Simulation summary

GeSiZr2 in Pmmm, orthorhombic was studied in PBE, where its calculated band gap equals 0.00 eV.

Within PBE, Ca2FeH6 (calcium iron hydride) in Fm-3m, cubic is found to have a calculated smallest direct gap of 1.439 eV.